compound & symmetry & case & functional & remark & result \\
\hline
Zn6HgTe7 & R3m & - & GGA-PBE & - & hole mass (harmonic mean over directions) 0.178 m_e \\
Pb2BiNbO6 & Amm2 & -1% biaxial strain in the (010) plane & optB86b-vdW & - & hole mass (harmonic mean over directions) 0.658 m_e \\
HfMoO4 (hafnium molybdenum oxide) & P4/mmm & - & GGA-PBEsol & not the ground state; doubtful: the gap is so narrow that the bands may be inverted & hole mass (harmonic mean over directions) 1.351 m_e \\
Ge2N2O & Cmc2_1 & +2.4% strain along [001], no Poisson relaxation & GGA-PBE & doubtful & hole mass (harmonic mean over directions) 1.545 m_e; energy relative to the unstrained cell 5.657 meV/atom \\
LiNbO3-type manganese titanate & - & -3% (0001) biaxial strain & r2SCAN meta-GGA & doubtful & hole mass (harmonic mean over directions) 4.274 m_e \\
PZT 50/50 & P4/mmm & - & AM05 & doubtful & hole mass (harmonic mean over directions) 1.642 m_e \\
In4GaScN6 (indium gallium scandium nitride) & Cm & - & GGA-PBEsol & - & hole mass (harmonic mean over directions) 0.401 m_e \\
Ca2PbSnO6 (calcium lead tin oxide) & Pmm2 & - & WC & doubtful: the gap is so narrow that the bands may be inverted & hole mass (harmonic mean over directions) 1.703 m_e \\